Simulation summary

| crystal | case | functional | remark | l = 0 component of the spin population in the atom's PAW augmentation sphere [electrons] | p-projected spin density integrated over the atomic PAW sphere [electrons] | on-site d spin population (PAW sphere) [electrons] |
|---|---|---|---|---|---|---|
| amorphous InGaZnO4 (a-InGaZnO4) | In atom (neighbours O at 2.05, 2.10, 2.13, 2.15 and 2.25 Å; nearest metal Ga at 3.04 Å; 4.07 Å from the defect) at an O vacancy (charge +1; the missing O was bonded to 1 In, 1 Ga and 1 Zn; nearest metals In at 1.9 Å, Zn at 2.1 Å, Ga at 2.3 Å, In at 3.0 Å and In at 3.4 Å) | LAK on r2SCAN geometries | a learned potential made the glass; it may ionize in a larger cell; this form is never the stable one in HSE06 | 0.003 | 0.001 | 0.000 |